Computed values

Compound & Symmetry & Method & Elastic modulus C$_{44}$ [GPa] & Poisson's ratio (Voigt–Reuss–Hill average) & Polycrystalline longitudinal sound velocity [km/s] & Transverse acoustic velocity v$_T$ in polycrystalline form [km/s] & Debye temperature Θ$_D$ from the average sound velocity [K] \\
\hline
tetragonal PdPtTi$_2$ & P4/mmm & MACE-MPA-0 (machine-learned potential) & 75.90 & 0.369 & 4.789 & 2.182 & 292.9 \\